DFT results

Au2HgSn3 [P63/mcm]
functional: r2SCAN+rVV10, from the optical spectrum
plasma frequency of the conduction electrons: 6.42 eV